PBEsol at r²SCAN's lattice predicts that interstitial N in zincblende gallium monoarsenide (Cs-symmetric defect, net charge +1) (remark: the structure may be metastable in r2SCAN) has a N–Ga bond length at the defect (64-site supercell, single k-point) of 1.861 Å.